Simulation summary

With G0W0@ωB97X-D3(BJ)//ωB97X-D3(BJ), we obtain for gaseous CoFCl(tmeda) (name: chlorofluoro(tetramethylethylenediamine)cobalt) (remark: not checked against measurements) an ionization energy of occupied level 31, counted from the highest, degenerate levels grouped of 14.9 eV, an ionization energy of occupied level 32, counted from the highest, degenerate levels grouped of 15.0 eV, an ionization energy of occupied level 33, counted from the highest, degenerate levels grouped of 16.0 eV, an ionization energy of occupied level 34, counted from the highest, degenerate levels grouped of 16.5 eV, an ionization energy of occupied level 35, counted from the highest, degenerate levels grouped of 16.5 eV and an ionization energy of occupied level 36, counted from the highest, degenerate levels grouped of 17.0 eV.